Simulation summary

Task: estimate the HSE06 on r2SCAN+rVV10 geometries result for a perovskite SrZrO$_3$/BaZrO$_3$ (001) superlattice (1:1 cation layers per repeat, no external stress) (remark: not checked against measurements).
Answer: formation energy relative to 0.5 perovskite SrZrO$_3$ + 0.5 perovskite BaZrO$_3$ 51.8 meV per formula unit